First-principles data

| Formula | Symmetry | System | Theory | Remark | Energy of substitution [eV] |
|---|---|---|---|---|---|
| InGa6P7 | R3m | Pb_Ga center (site 1 of 6), 1 of 18 replaced | r2SCAN meta-GGA | - | 2.31 |
| VRh3Ga2 | P4/mmm | Cd substituting for Ga, 1 in 8 | HSE06 hybrid DFT | - | 1.66 |
| Mo2PtC | P-3m1 | B_C center, 1 of 9 replaced | GGA-PBEsol | - | -0.09 |
| ZnMn3O7 | R-3 | Cd substituting for Zn, 1 in 4 | GAM | not the ground state; doubtful: it includes the strain energy of another functional's geometry | 0.70 |
| hexagonal GaTe | P63/mmc | Rh substituting for Te, 1 in 16 | DFT-LDA | doubtful: it includes the strain energy of another functional's geometry | 2.21 |
| CsCl-type ruthenium monosilicide | Pm-3m | Fe_Si center, 1 of 16 replaced | GGA-PBEsol | doubtful | 1.43 |
| Bi2CuO4 (copper bismuth oxide) | I4/mmm | Au_Cu center, 1 of 5 replaced | HSE06 hybrid DFT | doubtful: it includes the strain energy of another functional's geometry | 0.64 |
| NiIn6 | P4/mmm | Cd substituting for In (site 3 of 3), 1 in 24 | r2SCAN meta-GGA | doubtful: the cells may differ in a second way, such as a distortion that only some of them made, so their differences needn't come from the stated change | 0.05 |
| BaCd2 | Imma | Sr_Ba center, 1 of 8 replaced | r2SCAN meta-GGA | - | 0.04 |
| Ti2Ag | I4/mmm | Na_Ag center, 1 of 9 replaced | vdW-DF3-opt2 | doubtful: it includes the strain energy of another functional's geometry | 1.62 |
| Ta3WO6 | R3 | Mo_Ta center (site 3 of 3), 1 of 12 replaced | r2SCAN meta-GGA | doubtful: the cells may differ in a second way, such as a distortion that only some of them made, so their differences needn't come from the stated change | -0.51 |
| AgC2N2H4S | P-1 | Cd_Ag center, 1 of 6 replaced | r2SCAN-L | doubtful: it includes the strain energy of another functional's geometry | 0.65 |
| Cu2CdGeTe4 | I-42m | Si_Te center, 1 of 16 replaced | N12 | doubtful: it includes the strain energy of another functional's geometry | 1.89 |
| Hf2Zn | I4/mmm | Ti_Hf center, 1 of 18 replaced | r2SCAN meta-GGA | - | 0.16 |
| La10Ge3As3 | P-62m | Pb_Ge center, 1 of 6 replaced | r2SCAN+rVV10+SOC | - | 0.34 |
| In5AlAs6 | C2 | Sn_Al center, 1 of 4 replaced | HSE06 hybrid DFT | doubtful | 1.54 |